Crystal & System & Functional & Remark & Result \\
\hline
single Ga-for-Mo substitution 0.1 Å deep in the Mo/Si-terminated (110) slab of tetragonal MoSi2 & - & BEEF-vdW on rescaled rev-vdW-DF2 geometries & the same calculation in rev-vdW-DF2 missed its lab check on pure metals & substitution energy of Ga for Mo (Ga referenced to gas-phase GaH3 minus 3/2 H2, Mo to solid Mo) -0.18 eV; E_segr from a like site at 4.6 Å depth to this site (negative if exothermic) -3.07 eV \\
B in place of one Si atom 3.1 Å below the Ni-terminated δ-Ni2Si(100) surface & axes b < a < c & RPBE on rescaled rev-vdW-DF2 geometries & the same calculation in rev-vdW-DF2 missed its lab check on pure metals; the clean slab may be magnetic & substitution energy of B for Si (B referenced to gas-phase BH3 minus 3/2 H2, Si to solid Si) 0.52 eV \\
N substituting for one Ir atom at a depth of 4.4 Å in Ir(111) & structural relaxation displaces nitrogen from the site & RPBE on rescaled rev-vdW-DF2 geometries & the same calculation in rev-vdW-DF2 missed its lab check on pure metals & substitution energy of N for Ir (N referenced to gas-phase NH3 minus 3/2 H2, Ir to solid Ir) 4.73 eV \\
substitutional Al at the Ti site 4.7 Å below the Si-terminated C54-TiSi2(111) surface & a < b < c setting & RPBE on rescaled rev-vdW-DF2 geometries & the same calculation in rev-vdW-DF2 missed its lab check on pure metals; the clean surface is partly reconstructed & E_sub (Al replacing Ti, solid Al and Ti as references) 2.85 eV \\
TaSi2(10-12) slab with one Ga atom substituted at the Ta site 1.2 Å below its Si-terminated surface & structural relaxation displaces gallium from the site & BEEF-vdW on rescaled rev-vdW-DF2 geometries & the same calculation in rev-vdW-DF2 missed its lab check on pure metals & substitution energy of Ga for Ta (Ga referenced to gas-phase GaH3 minus 3/2 H2, Ta to solid Ta) 0.36 eV; E_segr from a like site at 4.2 Å depth to this site (negative if exothermic) -2.32 eV \\
Al-terminated RuAl(100) slab with one P atom substituted for Al in its uppermost atomic plane & - & r²SCAN+rVV10 on rescaled rev-vdW-DF2 geometries & the same calculation in rev-vdW-DF2 missed its lab check on pure metals & substitution energy of P for Al (P referenced to gas-phase PH3 minus 3/2 H2, Al to solid Al) -0.17 eV; E_segr from a like site at 5.8 Å depth to this site (negative if exothermic) 0.12 eV \\
Ni-doped stepped Rh(211) (one dopant atom on the Rh site 4.5 Å below the surface) & - & rev-vdW-DF2 & this method missed its lab check on pure metals & energy of substituting an atom from ferromagnetic solid nickel for rhodium, with the removed atom going to solid rhodium 0.22 eV \\
single Mg-for-Al substitution 4.1 Å under the mixed Al–Co termination of CoAl(110) & - & rev-vdW-DF2 & this method missed its lab check on pure metals & E_sub (Mg replacing Al, solid Mg and Al as references) 1.47 eV \\